DFT results

SevenNet-l3i5 (machine-learned potential) gives Fe6 Ge3 Lu1 Si3 (space group P6̄m2) (+0.8% strain applied along the [0001] axis) a strain energy per atom of 0.894 meV per atom and an axial stress under uniaxial loading (tensile positive) of 2.702 GPa.

r2SCAN predicts that intermetallic ErGa₃ (space group Pm3̄m) has a theoretical VBM–CBM gap of 0.00 eV.

PBE predicts that RhRu2Al3 (space group P-3m1) has a V/N of 13.5 Å³ per atom.

PBEsol gives Mg₃ZnO₄ (magnesium zinc oxide) (space group R3̄m) (-2.25% (101̄0) biaxial strain, out-of-plane dimension fixed) (remark: doubtful) an average in-plane normal stress (+ tensile, − compressive) of -10.12 GPa.

PBE predicts that CdHgZnS₃ (cadmium mercury zinc sulfide) (space group P3m1) (+2% isotropic strain within the (0001) plane) has a V/N of 25.0 Å³ per atom.

PBE gives YGa₃N₄ (yttrium gallium nitride) (space group Pm3̄m) a polycrystalline longitudinal sound velocity of 6.822 km s⁻¹, a transverse acoustic velocity vT in polycrystalline form of 3.943 km s⁻¹ and a Debye temperature ΘD from the average sound velocity of 577.7 K.

HSE06@PBE predicts that Sr₂OsH₆ (strontium osmium hydride) (space group Fm3̄m) has a theoretical VBM–CBM gap of 3.69 eV.

PET-OMAD-S (machine-learned potential) gives NaLiNb2O6 (space group R3) (+0.5% biaxial strain in the (10-10) plane) a strain energy per atom of 0.352 meV per atom and an average in-plane normal stress (+ tensile, − compressive) of 1.005 GPa.

LDA gives Co6ZrSiGe5 (space group P6mm) (+3% biaxial strain in the (0001) plane, other dimensions held) (remark: doubtful: the average over energy may be far from the value at the Fermi level itself, and can even change the other way) a D(E) averaged from about 0.4 eV below to about 0.4 eV above EF of 0.778 states/eV per atom.

WC predicts that Al1 As1 B1 Sb1 (space group Pmm2) has a N(EF) of 0.051 states/eV per atom.

MACE-MPA-0 (machine-learned potential) predicts that L11 NiCu (space group R-3m) (at 3 GPa) has a V/N of 11.2 Å³ per atom.

As measured, SnO2 (cassiterite, P42/mnm) has a density of 7.02 g/cm³ (mean value for mineral). PBEsol gives SnO₂ (tin oxide) (space group Fd3̄m) a length of lattice vector a of 8.840 Å, a density ρ of 2.898 g/cc and a mean nearest-neighbour distance of 1.914 Å.